CoFe(0 1 0) in Imma, no. 74, 7.9 Å thick film; GGA-PBEsol; DOS within ~0.2 eV of EF: 0.879 states/eV per atom; spin polarisation near the Fermi level: -62.42 %; max. atomic spin moment ms: 2.750 Bohr magnetons
GaAl₅PAs₅ in P3m1, no. 156; DFT-LDA; DOS within ~0.4 eV of EF: 0.314 states/eV per atom
TiGeSi in C2/c, (001) surface, 10.9 Å film; GGA-PBE; average nearest-neighbour interatomic distance: 2.567 Å; separation of the film's two opposite outermost atomic planes: 9.152 Å; separation of the closest pair of atoms: 2.477 Å
ordered Ga₀.₅Al₀.₅N in Cm, no. 8; mBJ; calculated band gap Eg: 3.89 eV
Zr4Ru2N in Fd-3m, Hf substituting for Zr (6-fold site), 1 in 16; PET-OMat-S+D3(BJ) (machine-learned potential); energy of substitution: -0.23 eV
Cd₂HfSnO₆ in R3, no. 146; GGA-PBEsol; hole effective mass (harmonic mean over directions): 2.362 mₑ
ZnSiCl₆, 2D form; HSE06@PBE; conduction band minimum below the vacuum level: 3.34 eV
PdNiSi₂(0 1 0) in Pmc2₁, no. 26, 11.9 Å thick film; GGA-PBEsol; vacuum work function: 4.25 eV
YTaC₂(112̄0) in R3̄m, no. 166, 8.1 Å thick film; r²SCAN; surface energy per unit area: 2.61 J m-2
Ta in Im-3m, (110) surface, 9.4 Å film; GGA-PBE; surface energy per unit area: 2.32 J m-2; vs measured: Ta (Im-3m): mean surface energy 2.5 J/m² (solid at melting point)
SiP, C(P) defect (site 2 of 3) in a sheet, sublattice concentration 1/18; r²SCAN (remark: doubtful: it includes the strain energy of another functional's geometry); energy of substitution: 1.64 eV
wurtzite AlSb(112̄0), 13.0 Å thick film; PBEsol+D3(BJ); conduction band minimum below the vacuum level: 3.98 eV; vs measured: AlSb (F-43m): electron affinity 3.64 eV